Au2PSe in R-3m was studied in vdW-DF3-opt2, where its theoretical band-gap energy equals 0.00 eV.
IrSr₂ in C2/m was studied in PBEsol (remark: without LO-TO splitting), where its highest phonon wavenumber at q = 0 (without LO–TO splitting) equals 155 cm^-1.
Measurements on unstrained GaSe (phase not stated) find an electron mass of 1.6 m_e (along c). Within r2SCAN+D3(BJ), gamma-GaSe in R3m (+1.5% uniaxial strain along [11-20]) is found to have an electron band mass of 0.14 m₀.
Within SevenNet-0 (machine-learned potential), AgInSn in R3m (remark: doubtful: it relaxed to a cell whose proportions differ from the given one's by over 8%) is found to have a V/N of 24.4 Å^3/atom.
Within PBEsol+DMFT, Fe₂TiSi₃ in Cmmm is found to have a theoretical band-gap energy of 0.00 eV.
Within HSE06@PBE, Sr₃As₂O₈ in R-3m (on the lattice of Sr3Nb2O8) is found to have a theoretical band-gap energy of 5.36 eV.
MnAlB in Cmmm (on the lattice of MnGaB) was studied in r2SCAN, where its mean nearest-neighbour (NN) spacing equals 2.040 Å and its average Al-site bond length (10 nearest neighbors) equals 2.655 Å.
Rh₂CoTe₂Se₂ in Imma was studied in EV93 (remark: doubtful: the average over energy may be far from the value at the Fermi level itself, and can even change the other way), where its density of states N(E) averaged over approximately EF ± 0.4 eV equals 0.633 states/eV per atom.
2H-YCuO2 in P63/mmc was studied in LAK, where its electron band mass equals 0.79 m₀.
Within PBEsol+D3, Rb₃SbO₄ in Imm2 (on the lattice of Cs3SbO4) is found to have an electron band mass of 0.45 m₀.
Within HSE06, In₂Ni₃AgZr₂ in P-4m2 (+1.5% uniaxial strain along [001]) is found to have a V/N of 16.4 Å^3/atom.
Mg₆Ca₃Sb₂NAs₃ in P31m was studied in TPSS, where its direction-averaged hole mass mh (harmonic mean) equals 0.395 m₀.
Within r2SCAN, Ag₃Na₂KO₆ in C2/m is found to have an E_f of -0.77 eV/atom.
ordered Zr₀.₅Ti₁.₅Ge in Fmm2 (+2.4% uniaxial strain along [100]) was studied in MS-PBEl, where its theoretical band-gap energy equals 0.00 eV.
Within PBEsol, a sheet of Cd2SSe (remark: without LO-TO splitting) is found to have a highest phonon wavenumber at q = 0 (without LO–TO splitting) of 231 cm^-1.
Ag2UO4 in Cmmm was studied in r2SCAN+D3(BJ), where its lowest optical phonon frequency at Γ (imaginary shown as negative) equals -36.38 cm^-1.
Within PET-OMAD-S (machine-learned potential), IrPtGeSi in Pm is found to have a V/N of 15.1 Å^3/atom.
Within HSE06+D3, P₂Te₂S in R-3m is found to have a theoretical band-gap energy of 0.71 eV.
Y₆AsBi₃Sb₂ in C2 (+3% uniaxial strain along [100]) was studied in r2SCAN, where its a-axis lattice constant equals 7.832 Å, its unit-cell edge length b equals 13.07 Å, its c-axis lattice parameter equals 7.529 Å, its theoretical density equals 6.768 g/cm³, its mean nearest-neighbour (NN) spacing equals 3.046 Å and its distance from antimony to the closest atom in its first coordination shell equals 3.089 Å.
Within HSE06, TaRu in P4/mmm (-1.5% uniaxial strain along [001]) is found to have a density of states N(E) averaged over approximately EF ± 0.2 eV of 0.656 states/eV per atom and a Fermi-surface average of vF of 7.636 10⁵ m/s.
Within HSE06, CrNaCs₂F₆ in Fm-3m is found to have a Voigt-Reuss-Hill Poisson ratio ν_VRH of 0.299, a longitudinal sound speed in the polycrystalline material of 3.678 km/s, a transverse wave speed cT in a polycrystalline solid of 1.970 km/s and a ΘD (elastic) of 255.7 K.
Fe₇CoB₄ in Amm2 (at 6 GPa) was studied in PBEsol, where its V/N equals 8.4 Å^3/atom.
Within r2SCAN, TlCs₂Cl₅ in I4mm (-1.5% uniaxial strain along [110]) is found to have a direction-averaged hole mass mh (harmonic mean) of 2.316 m₀, a strain energy Es of 0.379 meV atom⁻¹ and an applied uniaxial stress (σ > 0 for tension) of -0.164 GPa.
Within SCAN, ZnGeF6 in P-31c is found to have a theoretical minimum direct band gap of 5.261 eV.